Simulation summary

trigonal BaScNpO₆ [P-31c, No. 163]
functional: r²SCAN
average volume per atom: 17 A^3/atom

orthorhombic SmRu₂B₂ [Fddd, No. 70]
functional: r²SCAN
average volume per atom: 15 A^3/atom

monoclinic Rb₅F₆ [C2/m, No. 12]
functional: r²SCAN
average volume per atom: 25 A^3/atom

YbAgAuSi2 [I-4m2]
functional: r²SCAN
average volume per atom: 18 A^3/atom